monoclinic Au₃CuSn₄ intermetallic in No. 12 by GGA-PBEsol → min. internuclear distance 2.598 Å
monoclinic Ta₃GeSi₅ in No. 5 by GGA-PBEsol → min. internuclear distance 2.535 Å
monoclinic FePtSi₂ (iron platinum silicide) in No. 4 by GGA-PBEsol → min. internuclear distance 2.375 Å
monoclinic Pb₂Bi₂Te₅ (lead bismuth telluride) in No. 8 by GGA-PBEsol → min. internuclear distance 3.006 Å
Ga2Al3Sb5 in Cm by GGA-PBE → min. internuclear distance 2.690 Å
monoclinic BaScGa₈ intermetallic in No. 12 by GGA-PBEsol → min. internuclear distance 2.500 Å
monoclinic LiMg₂Sn intermetallic in No. 8 by DFT-LDA → min. internuclear distance 2.913 Å
Ba2LaSbO6 in C2/m by GGA-PBEsol → min. internuclear distance 2.011 Å
rhombohedral LaCuNCl(112̄0) in No. 160, d_slab = 8.0 Å by GGA-PBE (remark: doubtful) → min. internuclear distance 1.815 Å
YNbO4 in P2/c by GGA-PBEsol → min. internuclear distance 1.857 Å
monoclinic Hf₂TaC₃ (hafnium tantalum carbide) in No. 12 by GGA-PBEsol → min. internuclear distance 2.238 Å
monoclinic ordered PbSe₀.₇₅Te₀.₂₅ in No. 12 by GGA-PBEsol → min. internuclear distance 3.054 Å
monoclinic Ti₃Sn₂Sb₂ (titanium tin antimonide) in No. 12 by GGA-PBEsol → min. internuclear distance 2.767 Å
monoclinic MgLa₂TiO₆ (magnesium lanthanum titanium oxide) in No. 14 by GGA-PBEsol → min. internuclear distance 1.952 Å
monoclinic TaVO₅ (tantalum vanadium oxide) in No. 11 by GGA-PBEsol → min. internuclear distance 1.595 Å
monoclinic Fe₂Ni₃ intermetallic in No. 12 by GGA-PBE → min. internuclear distance 2.495 Å